Calculated properties

DFT (r2SCAN) run on InPdCu2Sn8 (I4/mmm) finished: crystal density = 7.383 g/cm³, mean nearest-neighbour (NN) spacing = 2.838 angstrom, length of lattice vector a = 6.647 angstrom, cell parameter along the c axis = 13.22 angstrom, average distance from the Pd site to its 8 nearest neighbors = 2.835 angstrom
DFT (r2SCAN) run on cubic K2TiTaO6 (#225) finished: crystal density = 5.389 g/cm³, mean nearest-neighbour (NN) spacing = 2.138 angstrom, length of lattice vector a = 7.920 angstrom, average distance from the Ti site to its 6 nearest neighbors = 1.970 angstrom
DFT (r2SCAN) run on orthorhombic Hf3Rh6ZnGa2 (#71) finished: crystal density = 12.33 g/cm³, mean nearest-neighbour (NN) spacing = 2.699 angstrom, length of lattice vector a = 4.458 angstrom, unit-cell edge length b = 6.135 angstrom, cell parameter along the c axis = 13.37 angstrom, mean separation ⟨d⟩ between zinc and its 8 closest neighbors = 2.716 angstrom
DFT (PBEsol) run on monoclinic Cd2BrCl5 (#5) finished: crystal density = 2.996 g/cm³, mean nearest-neighbour (NN) spacing = 2.436 angstrom, length of lattice vector a = 11.78 angstrom, unit-cell edge length b = 6.103 angstrom, cell parameter along the c axis = 8.809 angstrom, lattice parameter β (conventional cell) = 122.5 deg